HfF3 adsorbed on HfN(100) exposing both Hf and N atoms was studied in rev-vdW-DF2, where its ZPE change on adsorption equals 0.04 eV, its Bader charge on the adsorbate (net) equals -0.62 e, its Δφ on adsorption at 1.03 nm² per adsorbate equals 1.48 eV and its highest-frequency harmonic mode of the adsorbate equals 592 cm⁻¹. The etch step (*O)3Si(CH3) + HF(g) + H2O(g) → (*O)3SiF + CH4(g) + H2O(g) (HF replacing CH3, with H2O as the proton's relay) on α-cristobalite SiO2(101) with 4.9 Si-CH3 per nm² (1.63 nm² cell) was studied in HSE06-D3(BJ)//r2SCAN+rVV10 with a CCSD(T) cluster correction (remark: r2SCAN+rVV10 missed its lab check on barriers), where its ΔE‡ relative to the adsorbed reactants equals 2.31 eV, its barrier height relative to the separated reactants equals 1.55 eV and its activation energy of the reverse reaction starting from the adsorbed products equals 3.55 eV.